DFT results

As2Cu2Li (C2/m, monoclinic) / r2SCAN meta-GGA / shear modulus 29 GPa / Young's modulus 78 GPa
Br2CaO2Pb2 (C2/m, monoclinic) / optB86b-vdW / volume 24.1 Å³ per atom